Calculated properties

F-terminated m-HfO2(-111) (18.3 F nm⁻²), O atom (bonded to C, and to Hf of the surface) of intact adsorbed CoCp(CO)2, surface concentration Γ = 0.76 nm⁻² by PBEsol ΔSCF on r²SCAN+rVV10 geometries (remark: its lab check passed, but had no case like this; the surface is metastable, as it has a lower form; a bond of the surface opens) => core-level O 1s binding energy (from the vacuum level of the adsorbate-free surface, calibrated to one measured line) 539.61 eV, core-level O 1s binding-energy shift (relative to the substrate's own line) 1.78 eV
(101) face of alpha-cristobalite SiO2 carrying 4.9 hydroxyls per square nanometre as single silanols, surface O atom (bonded to Si, and to P of the adsorbate; 0.4 Å below the adsorbate-free surface's top heavy atom) beside the adsorbed product of the step O-H* + P(NMe2)3 → O-P(NMe2)2* + HNMe2, surface concentration Γ = 0.61 nm⁻² by PBEsol ΔSCF on r²SCAN+rVV10 geometries (remark: its lab check passed, but had no case like this; the product may have lower forms) => core-level O 1s binding energy (from the vacuum level of the adsorbate-free surface, calibrated to one measured line) 538.03 eV, core-level O 1s binding-energy shift (relative to the substrate's own line) 0.09 eV
hydroxylated (0001) surface of wurtzite ZnO with 5.6 bridging OH groups per nm², surface O atom (bonded to 2 Zn, and to Zn of the adsorbate; 0.2 Å above the adsorbate-free surface's top heavy atom) beside the adsorbed product of the step O-ZnMe* + H2O → O-Zn(OH)* + CH4 (earlier: ZnMe2 binds at O-H and loses Me as CH4), surface concentration Γ = 0.92 nm⁻² by HSE06 ΔSCF on r²SCAN+rVV10 geometries (remark: its lab check passed, but had no case like this; the slab has an unscreened polarization field; the slab's own field lowers the top's lines by roughly 0.2 eV against the substrate's; the product may have lower forms) => core-level O 1s binding energy (from the vacuum level of the adsorbate-free surface, calibrated to one measured line) 532.46 eV, core-level O 1s binding-energy shift (relative to the substrate's own line) -0.65 eV